Calculated properties

Q: What does r2SCAN give for Pd3NiMg4 (R-3m, #166)?
A: The states at the Fermi level per eV per atom of its element (Ni 3d) is 0.83 and the states at the Fermi level per eV per atom of its element (Pd 4d) is 0.24.

Q: What does r2SCAN give for Zn5Cu2 (C2/c, #15)?
A: The states at the Fermi level per eV per atom of its element (Cu 3d) is 0.063 and the states at the Fermi level per eV per atom of its element (Zn 3d) is 0.005.

Task: estimate the r2SCAN result for Ga3AgPd4La2 (P-4m2, #115).
Answer: states at the Fermi level per eV per atom of its element (La 5d) 0.74, states at the Fermi level per eV per atom of its element (La 4f) 0.10, states at the Fermi level per eV per atom of its element (Pd 4d) 0.27, states at the Fermi level per eV per atom of its element (Ag 4d) 0.056, states at the Fermi level per eV per atom of its element (Ga 4s) 0.076 and states at the Fermi level per eV per atom of its element (Ga 4p) 0.63

Task: estimate the r2SCAN result for CuY6Se3S2 (C2/m, #12).
Answer: states at the Fermi level per eV per atom of its element (Y 4d) 0.52, states at the Fermi level per eV per atom of its element (Cu 3d) 0.072, states at the Fermi level per eV per atom of its element (Se 4p) 0.085 and states at the Fermi level per eV per atom of its element (S 3p) 0.048

Task: estimate the r2SCAN result for Au2Pd4Ti (C2/m, #12).
Answer: states at the Fermi level per eV per atom of its element (Ti 3d) 1.57, states at the Fermi level per eV per atom of its element (Pd 4d) 0.34 and states at the Fermi level per eV per atom of its element (Au 5d) 0.17

Q: What does r2SCAN give for ZrP5 (P21/m, #11)?
A: The states at the Fermi level per eV per atom of its element (Zr 4d) is 0.81 and the states at the Fermi level per eV per atom of its element (P 3p) is 0.082.

Q: What does r2SCAN+rVV10 give for rock-salt tin telluride (Fm-3m, #225)?
A: The states at the Fermi level per eV per atom of its element (Sn 5s) is 0.00, the states at the Fermi level per eV per atom of its element (Sn 5p) is 0.003, the states at the Fermi level per eV per atom of its element (Te 5s) is 0.001 and the states at the Fermi level per eV per atom of its element (Te 5p) is 0.00.

Task: estimate the r2SCAN result for Pt8Ta (I4/mmm, #139).
Answer: states at the Fermi level per eV per atom of its element (Ta 5d) 0.21 and states at the Fermi level per eV per atom of its element (Pt 5d) 0.87

Task: estimate the r2SCAN+rVV10 result for In2CaSb2 (P63/mmc, #194).
Answer: states at the Fermi level per eV per atom of its element (Ca 3d) 0.009, states at the Fermi level per eV per atom of its element (In 5s) 0.026, states at the Fermi level per eV per atom of its element (In 5p) 0.007, states at the Fermi level per eV per atom of its element (Sb 5s) 0.003 and states at the Fermi level per eV per atom of its element (Sb 5p) 0.028

Q: What does r2SCAN give for NiCoMn2 (P4/mmm, #123)?
A: The states at the Fermi level per eV per atom of its element (Mn 3d) is 0.38, the states at the Fermi level per eV per atom of its element (Co 3d) is 0.77 and the states at the Fermi level per eV per atom of its element (Ni 3d) is 0.14.

Task: estimate the r2SCAN result for IrMoNb6 (Amm2, #38).
Answer: states at the Fermi level per eV per atom of its element (Nb 4d) 0.44, states at the Fermi level per eV per atom of its element (Mo 4d) 0.39 and states at the Fermi level per eV per atom of its element (Ir 5d) 0.25

Task: estimate the r2SCAN result for Mg3Ag2Zn3 (Pmmm).
Answer: states at the Fermi level per eV per atom of its element (Ag 4d) 0.025 and states at the Fermi level per eV per atom of its element (Zn 3d) 0.004